First-principles data

| crystal | system | functional | remark | thermodynamic energy threshold E_thr at 0 K [eV] |
|---|---|---|---|---|
| F⁻ + SF₃⁺ ion-pair channel of gas-phase SF₄ under electron impact | - | CCSD(T)//ωB97X-D3(BJ) | not checked against measurements | 8.95 |
| the gas-phase dissociative ionization e⁻ + IrO2I2 → IrO2I⁺ + I + 2 e⁻ | - | B2GP-PLYP-D3(BJ)//ωB97X-D3(BJ) | not checked against measurements; spin-contaminated | 9.82 |
| dissociative ionization of gaseous Ru(CO)₂(PH₃) to Ru(CO)(PH₃)⁺ + CO + 2e⁻ by electron impact | - | r2SCAN-D4//ωB97X-D3(BJ) | not checked against measurements | 8.76 |
| Cl⁻ + ZrCl₃⁺ ion-pair channel of gas-phase ZrCl₄ under electron impact | - | CCSD(T)//ωB97X-D3(BJ) | not checked against measurements | 9.24 |
| gas-phase dissociative ionization e⁻ + Ni(CO)2(PMe3) → Ni(CO)(PMe3) + CO⁺ + 2 e⁻ | - | r2SCAN-D4//ωB97X-D3(BJ) | not checked against measurements | 15.75 |
| ion-pair production in the gas phase (e + Co(CO)₂ → CO⁺ + Co(CO)⁻ + e) | - | CCSD(T)//ωB97X-D3(BJ) | not checked against measurements | 14.97 |
| gas-phase dissociative ionization e⁻ + Zr(MeCp)Me(OMe) → Zr(MeCp)Me + OCH3⁺ (rearranged) + 2 e⁻ | - | PBE0-D3(BJ)//ωB97X-D3(BJ) | not checked against measurements | 12.27 |
| gas-phase dissociative ionization e⁻ + AlMe3(OMe2) → AlMe3⁺ + Me2O + 2 e⁻ | - | B2GP-PLYP-D3(BJ)//ωB97X-D3(BJ) | not checked against measurements | 9.69 |
| gas-phase dissociative ionization e⁻ + GeCl(OEt) → GeCl⁺ + OEt + 2 e⁻ | - | PBE0-D3(BJ)//ωB97X-D3(BJ) | not checked against measurements; a structure keeps a stray imaginary mode | 11.15 |
| gas-phase dissociative electron attachment e⁻ + BH3(PMe3) → BH2(PMe3) + H⁻ | - | r2SCAN-D4//ωB97X-D3(BJ) | not checked against measurements | 3.07 |
| the gas-phase ion-pair formation e⁻ + GeH2MeCl → GeHMeCl⁺ + H⁻ + e⁻ | - | PBE0-D3(BJ)//ωB97X-D3(BJ) | not checked against measurements | 10.22 |
| the gas-phase dissociative electron attachment e⁻ + CH2C≡CH → CHCCH⁻ + H | parent molecule: propargyl radical | PBE0-D3(BJ)//ωB97X-D3(BJ) | not checked against measurements | 2.97 |